Simulation summary

Within r²SCAN+rVV10, ZnAl2S4 (zinc aluminum sulfide) [R3m] is found to have a formation enthalpy of -1.1 eV/atom.